Simulation summary

DFT-PBEsol predicts that α-OsP4(0 1 0) (t_film = 9.3 Å) has an EA of 5.11 eV.